Calculated properties

Sr5BaPo6 (C2/m, #12)
functional: r2SCAN+rVV10
mean Bader basin volume (Ba): 29.2 Å³
mean Bader basin volume (Sr): 21.5 Å³
mean Bader basin volume (Po): 58.2 Å³

ZnPtRh2 (Cm, #8)
functional: DFT (r2SCAN)
absorption of a small sphere in water (400 to 700 nm): 11 μm²/μm³
absorption of a small sphere in water (700 to 1350 nm): 2.8 μm²/μm³

TlAgPuCl6 (P-31c)
functional: r2SCAN+rVV10
electron density of states mass: 18 m_e
effective density of conduction states at 300 K: 2e+21 per cm³
distance to the next conduction band of its spin: 0.28 eV
hole mass: 2.7 m_e
hole density of states mass: 3.4 m_e
effective density of valence states at 300 K: 1.6e+20 per cm³

Bi2Ba6SbI3 (C2/m, #12)
functional: r2SCAN+rVV10
field gradient Vzz (Bi): 11.9 ×10²¹ V/m²
field gradient's asymmetry (Bi): 0.00
quadrupole coupling size (Bi): 121 MHz
highest NQR line (Bi): 20.2 MHz
field gradient Vzz (Sb): 5.15 ×10²¹ V/m²
field gradient's asymmetry (Sb): 0.00

TiCrBiO6 (P42nm, #102)
functional: r2SCAN+U
Curie Weiss temperature: -70 K

OsHCl6 (P-1, #2)
functional: r2SCAN+rVV10 shifted to the HSE06 gap
refractive index at long wavelengths: 2.32
electronic permittivity: 5.39
refractive index at 589 nm: 2.88
birefringence at long wavelengths: 0.392
birefringence at 589 nm: 0.842
onset of direct absorption at 1 per μm: 1.90 eV

ReCaBaN3 (P63/mmc, #194)
functional: r2SCAN shifted to the HSE06 gap
onset of direct absorption at 1 per μm: 3.69 eV
calculated onset above band gap: 0.37 eV
onset of direct absorption at 10 per μm: 4.14 eV
direct absorption at 589 nm: 0.00 per μm
efficiency of an ideal solar cell 0.5 μm thick by direct absorption: 0.6 %

C14H6CaCuN2O8 (P21/c, #14)
functional: r2SCAN+rVV10
electrons per atom (filled shells, Cu 3d): 9.3
band centre from the valence band top (filled shells, Cu 3d): -2.35 eV
electrons per atom (filled shells, C 2p): 2.4
band centre from the valence band top (filled shells, C 2p): -5.65 eV
electrons per atom (filled shells, O 2p): 4.7
band centre from the valence band top (filled shells, O 2p): -3.49 eV